Simulation summary

| Crystal | Space group | Method | Remark | Electron effective mass [m0] |
|---|---|---|---|---|
| rhombohedral Zn5S2Se2Te | R3m | LDA | doubtful: the gap is so narrow that the bands may be inverted | 0.11 |
| monoclinic Pb4Sn2S2TeSe3 | C2 | HSE12 | doubtful | 0.15 |
| cubic LiTaRuSn | F-43m | rMS-RPBEl | - | 0.43 |
| rhombohedral Ba4SSe3 | R-3m | LDA | - | 0.39 |